Calculated properties

At the r2SCAN level, S_N (site 2 of 2) in N₃NbTa₅ (Cm) (1 out of 9) (remark: doubtful: it includes the strain energy of another functional's geometry) shows a substitution energy of 3.7 eV.